First-principles data

## Sc₄Sb₃Se [Cmmm, orthorhombic]
MACE-MPA-0 (machine-learned potential) results
lowest optical phonon at the zone centre (negative if imaginary): 62.37 cm⁻¹

## Ti2NbGe2Si4 [C222]
MACE-MPA-0 (machine-learned potential) results
lowest optical phonon at the zone centre (negative if imaginary): 145.2 cm⁻¹

## ZrAgZn [P-6m2, hexagonal]
SevenNet-0 (machine-learned potential) results
energy of formation: -0.15 eV per atom

## InSbTe₂Se [P2₁/m, monoclinic]
rVV10 results
energy of formation: -0.10 eV per atom

## Ti₃Co [P6₃/mmc, hexagonal], cell parameters taken from Ti₃Ga
TM results
calculated band gap: 0.00 eV
experimental value: unstrained Ti3Co (phase not stated): band gap = 0 eV (a metal, no gap)

## RuB [P-6m2, hexagonal], +1% (10-10) biaxial strain
SG4 results
lowest optical phonon at the zone centre (negative if imaginary): 543.3 cm⁻¹

## In4BSb5 [Imm2], +1% biaxial strain in the (001) plane
rMS-RPBEl results
density of states within about 0.2 eV of the Fermi level: 0.046 states/eV per atom

## TiNb₅C₃ [P31m, trigonal]
DFT (PBEsol) results
density of states within about 0.4 eV of the Fermi level: 0.601 states/eV per atom
highest zone-centre vibration of the computed cell: 659.5 cm⁻¹